Calculated properties

Q: What does PBEsol give for Mg4ZnO5 (space group C2/m, no. 12)?
A: The lattice parameter a is 9.904 Å, the b-axis lattice constant is 2.990 Å, the unit-cell parameter c is 7.314 Å, the mass density is 4.275 g cm⁻³, the average nearest-neighbor distance is 2.103 Å and the conventional-cell β is 119.5 deg.